{"compound": "Hf3TiS5Se3", "space_group": "No. 8", "method": "HSE06+D3(BJ)", "calculated band-gap energy [eV]": 1.14}
{"compound": "LaO3", "space_group": "Cmcm", "system": "(001) surface, 4.2 Å film", "method": "PET-MAD-S 1.6 (machine-learned potential)", "surface energy σ [J m-2]": 0.62}
{"compound": "Fe3Pd4Ni2", "space_group": "No. 12", "method": "OFR2", "magnetization M [μB per atom]": 1.32}
{"compound": "Ca3Ir4Sn4", "space_group": "No. 217", "method": "r2SCAN meta-GGA", "unit cell dimension a [Å]": 8.004, "volumetric mass density [g/cc]": 8.832, "mean distance to the closest neighbouring atom [Å]": 2.726, "minimum distance between any two atoms [Å]": 2.516}